Computed values

Al2O3 on As-terminated In0.5Ga0.5As(001), As atom (bonded to 1 Ga at 2.45 Å, 1 Al at 2.59 Å and 1 In at 2.67 Å; 2.3 Å from the defect's centre; 0.8 Å into the In0.5Ga0.5As from the interface) at an As dangling bond (backed by one Al, one Ga and one In) with added OH (charge -2; 0.1 Å into the In0.5Ga0.5As from the interface) in a stack
functional: r2SCAN ΔSCF on HSE06 geometries
remark: atoms' shifts narrowly missed their lab check; one small model of the interface; the alloy is an ordered stand-in; the passivant doesn't stay bonded at the defect; the defect has rebonded away from its first site
core-level As 3d binding-energy shift (relative to the mean line inside the In0.5Ga0.5As without the defect): -0.82 eV

rutile germanium oxide (space group P4_2/mnm), As-vacancy pair (As_Ge–V_O), charge -1, atom: As with 5 O at 1.94 to 2.01 Å, part of the defect
functional: r2SCAN ΔSCF
remark: such values missed their lab check
core-level As 3d binding-energy shift (relative to As on Ge's site at charge +1): -2.63 eV
initial-state part of the As 3d shift (relative to As on Ge's site at charge +1): -2.91 eV
final-state (screening) part of the As 3d shift (relative to As on Ge's site at charge +1): 0.28 eV

Al2O3 film on the As-terminated GaAs(001) substrate, As atom (bonded to 1 Al at 2.41 Å, 2 Ga at 2.51 to 2.52 Å and 1 As at 2.51 Å; 2.5 Å from the defect's centre; 1.1 Å into the GaAs from the interface) at an As dangling bond (backed by two Ga) (charge +1; 0.8 Å into the GaAs from the interface) in a stack
functional: HSE06 ΔSCF
remark: atoms' shifts narrowly missed their lab check; one small model of the interface
core-level As 3d binding-energy shift (relative to the same atom without the defect): 1.47 eV

CuAu-I ordered InGaAs2 (space group P-4m2), Sn-Zn pair (Sn_In–Zn_Ga), In and Ga in alternate (001) planes (the real alloy is mostly random), charge 0, atom: As with 1 Ga at 2.48 Å, 1 Zn at 2.51 Å, 1 Sn at 2.60 Å and 1 In at 2.63 Å, 2.5 Å from the defect
functional: r2SCAN ΔSCF
remark: such values missed their lab check; one k-point can split like atoms by about 0.3 eV
core-level As 3d binding-energy shift (relative to the perfect crystal): 0.08 eV
initial-state part of the As 3d shift (relative to the perfect crystal): 0.09 eV
final-state (screening) part of the As 3d shift (relative to the perfect crystal): -0.01 eV

zinc-blende GaAs (space group F-43m), Mg on Ga's site next to a vacancy of As, charge +2, atom: As with 3 Ga at 2.42 to 2.45 Å and 1 Mg at 2.49 Å, 2.5 Å from the defect
functional: HSE06 ΔSCF on r2SCAN geometries
remark: such values missed their lab check; one k-point can split like atoms by about 0.3 eV
core-level As 3d binding-energy shift (relative to the perfect crystal): 0.02 eV

aluminium arsenide (AlAs), C-H pair (C_As–H_i), charge 0, atom: As with 4 Al at 2.40 to 2.48 Å, 3.5 Å from the defect
functional: HSE06 ΔSCF on r2SCAN geometries
remark: such values missed their lab check; one k-point can split like atoms by about 0.3 eV
core-level As 3d binding-energy shift (relative to the perfect crystal): 0.25 eV

4H-carborundum (space group P6_3mc), As-F pair (As_Si–F_C), 4H polytype, charge 0, on the Si site with 4 C at 1.89 to 1.90 Å and the C site with 4 Si at 1.89 Å, atom: As with 3 C at 1.97 to 2.00 Å and 1 F at 2.56 Å, part of the defect
functional: PBEsol ΔSCF on r2SCAN geometries
remark: such values missed their lab check
core-level As 3d binding-energy shift (relative to As on Si's site at charge +1): -1.84 eV